Calculated properties

adsorption structure of H2S on bare, non-hydroxylated m-ZrO2(001), molecular adsorbate, areal density 0.93 nm⁻² / r2SCAN+rVV10 (remark: the surface is metastable, as it has a lower form; at best metastable, as a reacted form is lower in r2SCAN+rVV10) / q_ads (Bader, net) 0.05 e / vacuum level shift upon adsorption -0.29 eV
GaEt3 adsorbed on bare monoclinic HfO2(-111), coverage 0.76 per nm², intact / r2SCAN+rVV10 / q_ads (Bader, net) -0.03 e / vacuum level shift upon adsorption -0.05 eV
HBr/a-Si2N2O (surface groups per nm²: 1.7 NH2, 3.4 OH, 3.4 NH), molecular adsorbate, areal density 0.85 nm⁻² / r2SCAN+rVV10 (remark: one small patch, and a learned potential made the glass; the surface is metastable, as it has a lower form; at best metastable, as a reacted form is lower in r2SCAN+rVV10) / q_ads (Bader, net) -0.05 e / vacuum level shift upon adsorption 0.31 eV
CH2CHC(O)CHCHCHCH on the (111) surface of nickel / rev-vdW-DF2 (remark: close to its periodic image, so may depend on the cell's size) / total net Bader charge summed over the adsorbate atoms -1.07 e / work function change upon adsorption at one adsorbate per 0.85 nm² -0.91 eV / highest harmonic wavenumber of the adsorbate 3045 1/cm
CHOH adsorbed on Mo(111) / rev-vdW-DF2 / total net Bader charge summed over the adsorbate atoms -0.80 e / work function change upon adsorption at one adsorbate per 1.2 nm² 0.03 eV / highest harmonic wavenumber of the adsorbate 3124 1/cm
NiSi(111) slab with Ni/Si termination carrying adsorbed Ni(CH3N(CH3)CHCH(CH3)O) / rev-vdW-DF2 / total net Bader charge summed over the adsorbate atoms -0.93 e / work function change upon adsorption at one adsorbate per 1.16 nm² -1.24 eV / highest harmonic wavenumber of the adsorbate 3069 1/cm
MoOCl4 on an a-SiO2 surface with an OH density of 4.1 nm⁻², molecular adsorbate, areal density 0.69 nm⁻² / r2SCAN+rVV10 (remark: one small patch, and a learned potential made the glass; the surface is metastable, as it has a lower form) / q_ads (Bader, net) -0.02 e / vacuum level shift upon adsorption 0.29 eV
HfCl4 adsorbed on bare α-Al2O3(0001), coverage 0.73 per nm², intact / r2SCAN+rVV10 (remark: at best metastable, as a reacted form is lower in r2SCAN+rVV10) / q_ads (Bader, net) -0.34 e / vacuum level shift upon adsorption 0.53 eV
Pt(111) with adsorbed cyclo-C(CO)CCHCHCH / rev-vdW-DF2 / total net Bader charge summed over the adsorbate atoms -0.13 e / work function change upon adsorption at one adsorbate per 1.29 nm² -0.44 eV / highest harmonic wavenumber of the adsorbate 3140 1/cm
BCl on the (0001) surface of ruthenium / rev-vdW-DF2 / total net Bader charge summed over the adsorbate atoms -0.08 e / work function change upon adsorption at one adsorbate per 1.02 nm² 0.14 eV / highest harmonic wavenumber of the adsorbate 860 1/cm
SiN adsorbed on Ir(211) / rev-vdW-DF2 / total net Bader charge summed over the adsorbate atoms 0.31 e / work function change upon adsorption at one adsorbate per 1.09 nm² -0.05 eV / highest harmonic wavenumber of the adsorbate 658 1/cm
H2S/IrO2(110) adsorption system with a bare substrate, molecular adsorbate, areal density 0.83 nm⁻² / r2SCAN+rVV10 (remark: the thin slab distorts; at best metastable, as a reacted form is lower in r2SCAN+rVV10) / q_ads (Bader, net) 0.30 e / adsorbate-induced work function change -0.63 eV